Computed values

Compound, Case, Theory, Peak pull-back force F_max(Ga) [eV/Å], Height of the Ga atom above its initial position when the force peaks [Å], Exit angle relative to the surface normal as the gallium breaks free [deg], Lateral kinetic energy of the Ga atom as it clears the surface [eV], Kinetic energy in the slab upon escape of the gallium atom [eV], Maximum substrate atom displacement at the moment of Ga escape [Å]
clean GaAs(110) surface, "recoil ejection of Ga from the surface, Ga held by 3 Ga-As bonds to the surface, 0.66 Å below the outermost atom, knocked at 25° to the outward normal with a random open azimuth, 6.752 eV recoil, single trajectory, 1.35 nm² slab cell, 0 K", r²SCAN molecular dynamics, 2.37, 0.93, 33, 0.33, 0.41, 0.69